Calculated properties

Calculations on Li2PtS3 (space group P-31m) with r2SCANh (remark: the crystal is unstable) yield a reaction energy for hydrolysis to H<sub>2</sub>S of -0.43 eV per H₂O.